| Compound | Space group | Method | Remark | Result |
|---|---|---|---|---|
| Ba2PdAu3Al4 | P-4m2 | r2SCAN | - | mean atomic volume 22 Å3/atom |
| Li3Er2YSe6 | C2/m, no. 12 | r2SCAN | 4f levels left out | energy above the convex hull 0.0 meV/atom; mass per unit volume 5.56 g cm⁻³ |
| PtGe2 | Pnnm, no. 58 | r2SCAN | - | stiffness matrix element C11 248 GPa; stiffness matrix element C12 116 GPa; stiffness matrix element C13 93.7 GPa; stiffness matrix element C22 253 GPa; stiffness matrix element C23 83.7 GPa; stiffness matrix element C33 134 GPa |
| C13H10Cl2N2O | P-1, no. 2 | r2SCAN+rVV10 shifted to the HSE06 gap | - | long-wavelength index of refraction 1.84; high-frequency dielectric constant 3.38; refractive index at 589 nm 1.91; birefringence Δn at long wavelengths 0.471; birefringence (λ = 589 nm) 0.568; Abbe number (ν_d) 13 |